DFT results

Calculations on NiAs-type VP with r2SCAN yield an absorption of a small sphere in water (400 to 700 nm) of 14 μm²/μm³ and an absorption of a small sphere in water (700 to 1350 nm) of 4.4 μm²/μm³.
Calculations on TiPt6Al (P4/mmm) with r2SCAN yield an energy of formation of -0.85 eV/atom.
Calculations on Y3Cu4Ge2Si2 (Immm) with r2SCAN yield an electrons per atom (filled shells, Ge 4p) of 3.1, a band centre from the Fermi level (filled shells, Ge 4p) of -2.77 eV, an electrons per atom (filled shells, Si 3p) of 3.4 and a band centre from the Fermi level (filled shells, Si 3p) of -3.09 eV.
With r²SCAN shifted to the HSE06 gap, we obtain for Bi2PdZrO6 (C2) an onset of direct absorption at 1 per μm of 2.80 eV, a theoretical onset above band gap of 0.19 eV, an onset of direct absorption at 10 per μm of 3.47 eV, a direct absorption at 589 nm of 0.00 per μm and an efficiency of an ideal solar cell 0.5 μm thick by direct absorption of 6.2 %.
With r²SCAN+rVV10, we obtain for K2CeBr4Cl2 (C2/m) a nearest neighbours (Ce–Cl) of 2.61 Å, a nearest neighbours (Ce–Br) of 2.78 Å and a nearest neighbours (K–Cl) of 3.11 Å.
Calculations on CsAuS3 (C2/c) with r²SCAN+rVV10 yield a nearest neighbours (S–S) of 2.10 Å, a nearest neighbours (Au–S) of 2.29 Å and a nearest neighbours (Cs–S) of 3.46 Å.
With r2SCAN, we obtain for Ni3Zn2B (C2/m) a field gradient Vzz (B) of -0.17 ×10²¹ V/m², a field gradient's asymmetry (B) of 0.66, a quadrupole coupling size (B) of 0.165 MHz and a highest NQR line (B) of 0.088 MHz.
With r2SCAN, we obtain for CeCu5Au (Pnma) a net moment of 0.00 μB/atom.
With r2SCAN, we obtain for Y5Ni19 (R-3m) an electrons per atom (filled shells, Y 4d) of 2.3, a band centre from the Fermi level (filled shells, Y 4d) of -2.74 eV, an electrons per atom (filled shells, Ni 3d) of 8.8 and a band centre from the Fermi level (filled shells, Ni 3d) of -1.98 eV.
Calculations on Mg5In2Sn (Immm) with r2SCAN yield a bulk modulus of 48 GPa.
Calculations on AgCoIO6 (C2) with r2SCAN yield a field gradient Vzz (Ag) of -9.92 ×10²¹ V/m², a field gradient's asymmetry (Ag) of 0.10, a field gradient Vzz (Co) of -2.49 ×10²¹ V/m², a field gradient's asymmetry (Co) of 0.47, a quadrupole coupling size (Co) of 25.2 MHz and a highest NQR line (Co) of 5.29 MHz.
With r²SCAN+rVV10, we obtain for Rb2PmDySe4 (P2/m) a mean Bader basin volume (Rb) of 28.2 Å³, a mean Bader basin volume (Pm) of 19.3 Å³, a mean Bader basin volume (Dy) of 16.8 Å³ and a mean Bader basin volume (Se) of 38.6 Å³.
Calculations on K2CaCdBi2 (Ibam) with r²SCAN+rVV10 yield an energy of formation of -0.65 eV/atom.
With r²SCAN+U, we obtain for BiMgFe2O6 (R3) a shear modulus of 71.8 GPa, a Young's modulus of 187 GPa, a Poisson ratio of 0.30, a density of 6.47 g/cm³, a hydrostatic bulk modulus of 157 GPa and a universal anisotropy index of 0.17.
Calculations on SrMgPd2Ge2 (P-3m1) with r2SCAN yield an electrons per atom (filled shells, Pd 4d) of 9.4, a band centre from the Fermi level (filled shells, Pd 4d) of -3.59 eV, an electrons per atom (filled shells, Ge 4s) of 1.6, a band centre from the Fermi level (filled shells, Ge 4s) of -8.71 eV, an electrons per atom (filled shells, Ge 4p) of 3.4 and a band centre from the Fermi level (filled shells, Ge 4p) of -2.86 eV.
Calculations on LaY (Pmmn) with r2SCAN yield a nearest neighbours (Y–Y) of 3.66 Å and a nearest neighbours (La–La) of 3.67 Å.